Crystal	Symmetry	System	Functional	Remark	Result
ZnV4(PO4)6	P-1, #2	-	r²SCAN+U	-	per-atom electron population of the occupied O(2p) states 5.0; occupied O 2p band center relative to the valence band maximum -3.86 eV
K2Cu3InF12	C2/m, #12	-	r²SCAN	-	3d-projected local density of states at the Fermi level per eV per copper atom 0.23; 5s-projected local density of states at the Fermi level per eV per indium atom 0.001; 5p-projected local density of states at the Fermi level per eV per indium atom 0.00; 2p-projected local density of states at the Fermi level per eV per fluorine atom 0.026
RbHClF	Ima2, #46	-	r²SCAN	-	H–F nearest-neighbor distance 1.00 angstrom; H–Cl nearest-neighbor distance 1.80 angstrom; Rb–F nearest-neighbor distance 3.06 angstrom
Ru2AlSn	P4/mmm, #123	-	r²SCAN	-	ΔH_f -0.4 eV per atom
Li5TlO4	P4_2/nmc, #137	-	r²SCAN	-	K_0 85 GPa
La2PtSn4	Amm2, #38	119Sn Mössbauer spectrum	r²SCAN	-	mean isomer shift δ with respect to CaSnO3 or SnO2 2.02 mm/s
TlBr	Cmcm	-	r²SCAN+rVV10	-	density of states effective mass of holes 0.81 m₀; effective density of states in the valence band at 300 K 1.8e+19 cm^-3; energy separation ΔE to the next valence band 0.08 eV
FrNaAg2Po2	P-3m1, #164	-	r²SCAN+rVV10	-	electric field gradient V_zz at Fr -12.6 ×10²¹ V/m²; quadrupole asymmetry parameter for francium 0.00; electric field gradient V_zz at Na 0.30 ×10²¹ V/m²; quadrupole asymmetry parameter for sodium 0.00; magnitude of C_Q(Na) 0.756 MHz; highest zero-field quadrupole resonance frequency of the Na nuclei 0.378 MHz
NaTlMg2Cl8	P2/m, #10	-	r²SCAN	-	energy separation ΔE to the next valence band 0.02 eV
CoFeSb4O12	Cmmm, #65	-	HSE06	-	largest unsigned sphere-projected magnetic moment among iron sites 3.47 μ_B; largest unsigned sphere-projected magnetic moment among cobalt sites 2.63 μ_B
K2Na3P3O10	C2/c, #15	-	r²SCAN	-	elastic constant C44 16.3 GPa; elastic constant C55 19.4 GPa; elastic constant C66 29.7 GPa; elastic constant C15 -7.1 GPa; elastic constant C25 -2.3 GPa; elastic constant C35 5.5 GPa
Mn2GaCr3O8	R-3m	-	HSE06	-	computed energy band gap 3.9 eV
Ba3CrTi2O9	C2/m, #12	-	r²SCAN + spin-orbit coupling	-	magneto-crystalline anisotropy energy density K_MCA 0.0077 MJ/m³; anisotropy energy E_ani 0.0091 meV per magnetic atom
CaZnAl	Pnma	-	r²SCAN	-	ΔH_f -0.3 eV per atom
Sr2InRuO6	C2/m, #12	-	r²SCAN	-	elastic constant C44 37.5 GPa; elastic constant C55 81.2 GPa; elastic constant C66 37.5 GPa; elastic constant C15 1.7 GPa; elastic constant C25 -14.1 GPa; elastic constant C35 -12.5 GPa
CaAu2F12	P-4m2, #115	-	GW (G0W0@r²SCAN)	-	computed energy band gap 5.6 eV
TiMnAu4	P4/mmm	-	r²SCAN	elastically unstable	ρ_calc 14.6 g/cm^3
MgCoRuO6	P-31c	-	r²SCAN+U	-	electric field gradient V_zz at Mg 0.04 ×10²¹ V/m²; electric field gradient V_zz at Co -0.22 ×10²¹ V/m²; quadrupole asymmetry parameter for cobalt 0.00; magnitude of C_Q(Co) 2.27 MHz; highest zero-field quadrupole resonance frequency of the Co nuclei 0.487 MHz; electric field gradient V_zz at Ru 5.66 ×10²¹ V/m²
Sc4Pt3Al16	P4/mmm, #123	-	r²SCAN	-	Fermi-level density of states 0.20 per eV per atom
MgZrRh2	P4/mmm, #123	-	r²SCAN	-	reflectance at 450 nm 50 %; reflectance at 550 nm 51 %; reflectance at 633 nm 53 %; reflectance at 650 nm 55 %
C2H6ClN5	P2_12_12_1, #19	-	r²SCAN+rVV10 shifted to the HSE06 gap	-	n_∞ 1.65; electronic contribution to the dielectric constant 2.71; refractive index n (λ = 589 nm) 1.67; birefringence Δn at long wavelengths 0.045; optical anisotropy Δn (589 nm) 0.047; Abbe coefficient 43
KSbB2O6	Cc, #9	-	r²SCAN shifted to the HSE06 gap	-	principal index of refraction at λ = 589 nm with vibration direction 13° from c 1.63; real part of the refractive index for E ∥ b at 589 nm 1.70; n (λ = 589 nm, E at 48° to a) 1.72
Sr3Ni2Cu2P4	P-3m1, #164	-	HSE06	-	computed energy band gap 0.0 eV
CaNiCu2	R-3m, #166	-	r²SCAN	-	small-sphere absorption in water over the 400–700 nm range 19 μm²/μm³; small-sphere absorption in water over the 700–1350 nm range 6.4 μm²/μm³
SrCdMn2F8	Cmmm, #65	-	r²SCAN+U	-	energy offset ΔE to the next same-spin valence band 0.10 eV
Y2Co4GaGe3	P-4m2, #115	-	r²SCAN	-	K_0 115 GPa
Na3PmEr2S6	C2/m, #12	-	HSE06	4f levels left out	computed E_g (direct) 3.56 eV
BaZnNpO5	C2/c	-	r²SCAN	-	V/N 16 A^3/atom
C17H14ClN3O4S	P-1, #2	-	r²SCAN+rVV10	-	average C Bader charge 0.24 e; average H Bader charge 0.10 e; average O Bader charge -0.85 e; average N Bader charge -0.75 e; average S Bader charge 0.37 e; average Cl Bader charge -0.25 e
Y5RhAu2	Pbam	-	r²SCAN	-	average Y Bader charge 1.52 e; average Rh Bader charge -2.80 e; average Au Bader charge -2.39 e
hexagonal CaAl2O4	-	-	r²SCAN	-	K_0 85 GPa
AgCdRhCl6	P-31c, #163	-	r²SCAN	-	hole effective mass in the ab plane 2.8 m₀; effective hole mass along the crystallographic c axis 1.7 m₀